When vacancy-mediated migration of Ga in HfC (space group Fm-3m) (on the C sublattice, in a pair with one C vacancy) is calculated with r2SCAN, the Ga magnetic moment in the lowest-energy configuration is 0 Bohr magnetons, the ground-state relaxation volume is 12.7 Å3 and the shortest Ga–Hf interatomic distance in the most stable configuration is 2.51 Å.